HSE06 run on kesterite SnZnCu2Se4 (space group I-4) finished: calculated smallest direct gap = 0.793 eV; vs experiment: band gap 1.0 eV (tetragonal)
PET-OMat-S (machine-learned potential) run on SrSnSe2 (space group R-3m) finished: volume = 30.0 Å³/atom
optPBE-vdW run on W3S5Se (space group P3m1) finished: volume = 19.3 Å³/atom
HSE12s run on Hf2N (space group Pnnm) (remark: doubtful: it includes the strain energy of another functional's geometry) finished: energy relative to the P-3m1 structure = 16.85 meV/atom
HSE06 run on AgLaTe (space group P4/nmm) finished: lowest optical phonon at the zone centre (negative if imaginary) = 39.26 cm⁻¹
HSE06 run on Zn2CdSe3 (space group I212121) finished: calculated band gap = 1.21 eV
r²SCAN run on ordered Ba0.5Ca0.5CuP (space group P-3m1) finished: density of states within about 0.2 eV of the Fermi level = 0.150 states/eV per atom
PBEsol+D3 run on NaHS (space group P21/m) finished: calculated smallest direct gap = 3.278 eV
HSE06 run on Cs2LiAgThO4 (space group Cm) (remark: without LO-TO splitting) finished: highest zone-center phonon frequency = 599 cm-1
r²SCAN run on CaP4 (space group P21/c) finished: mean electron effective mass = 0.82 m_e
HSE06 run on ordered Rb0.5Li0.5NaSe0.5S0.5 (space group Imm2) finished: volume = 26.8 Å³/atom
r²SCAN run on TaTi2CN2 (space group Imm2) finished: volume = 10.1 Å³/atom
HSEsol run on PdAu2Zn (space group I-4m2), on the lattice of NiAu2Zn finished: density of states within about 0.2 eV of the Fermi level = 0.192 states/eV per atom, mean Fermi velocity = 13.62 10⁵ m/s
SevenNet-0 (machine-learned potential) run on La3As2Te (space group Immm) finished: bulk modulus = 61 GPa
r²SCAN run on Ag6SbAsO8 (space group P23) finished: volume = 15.0 Å³/atom
AM05 run on PbSrCl4 (space group P4/mmm) finished: calculated band gap = 3.22 eV
LDA run on Ga2Se2S (space group Cm) (remark: doubtful) finished: hole mass (harmonic mean over directions) = 0.703 m_e
PBEsol run on CoBaSO (space group P21/m) finished: formation energy = -1.53 eV/atom
MGGAC run on KLi2LaP2 (space group P-3m1) finished: hole mass (harmonic mean over directions) = 0.526 m_e
PET-OMat-S+D3(BJ) (machine-learned potential) run on MgGaAlSeS2Te (space group P1), +1.6% biaxial strain in the (001) plane finished: volume = 24.9 Å³/atom
PBEsol run on Al2GaP3 (space group Cmc21) finished: lowest optical phonon at the zone centre (negative if imaginary) = 79.05 cm⁻¹, mean lattice thermal conductivity at 300 K = 36.56 W/(m K), mean lattice thermal conductivity at 300 K with a single isotope of each element = 37.29 W/(m K)
r2SCAN+D3(BJ) run on InSbSe3 (space group Cm) finished: highest zone-centre vibration of the computed cell = 211.1 cm⁻¹
OFR2 run on AlTi2C MAX phase (space group P63/mmc) finished: density of states within about 0.2 eV of the Fermi level = 0.343 states/eV per atom
PET-OMat-S (machine-learned potential) run on NiTi (space group P4/nmm) (remark: without LO-TO splitting) finished: highest zone-center phonon frequency = 272 cm-1
r²SCAN run on FeNaO3 (space group R-3c) (remark: not the ground state) finished: formation energy = -1.32 eV/atom
PBEsol run on Ca8Pd3Au (space group P422) finished: elastic constant C33 = 46.82 GPa, elastic constant C44 = 12.75 GPa, Poisson's ratio (Hill average) = 0.328, longitudinal speed of sound in a polycrystal = 3.756 km/s, transverse speed of sound in a polycrystal = 1.900 km/s, elastic Debye temperature = 211.6 K
PBEsol run on ZnNaP (space group P4/nmm) finished: lowest optical phonon at the zone centre (negative if imaginary) = 109.5 cm⁻¹, mean lattice thermal conductivity at 300 K = 3.244 W/(m K), lattice thermal conductivity across the c axis at 300 K = 3.778 W/(m K), lattice thermal conductivity along the c axis at 300 K = 2.177 W/(m K), mean lattice thermal conductivity at 300 K with a single isotope of each element = 3.277 W/(m K)
vdW-DF run on Sn2Ag (space group Fm-3m), -0.8% biaxial strain in the (111) plane finished: volume = 29.1 Å³/atom
r2SCAN+D3(BJ) run on ordered LiCl0.5Br0.5 (space group P-4m2), at 1 GPa (remark: without LO-TO splitting) finished: highest zone-center phonon frequency = 409 cm-1
HSE06+D3(BJ) run on ordered Al0.25Ga0.75SF (space group P3m1) finished: formation energy = -1.76 eV/atom
r²SCAN run on Al2Zr (space group P6/mmm) finished: lattice constant a = 4.404 Å, lattice constant c = 3.203 Å, density = 4.481 g/cm³, mean distance to the nearest neighbour = 2.697 Å, mean distance from Zr to its 14 nearest neighbours = 3.033 Å; vs experiment: Al2Zr (P63/mmc): density 4.561 g/cm³ (X-ray density)
PBEsol run on CaNa2GeCl6 (space group R3), at 0.5 GPa finished: lowest optical phonon at the zone centre (negative if imaginary) = 77.19 cm⁻¹, mean electronic relative permittivity = 3.353, long-wavelength refractive index (mean over directions) = 1.831, birefringence (extraordinary less ordinary index) = 0.006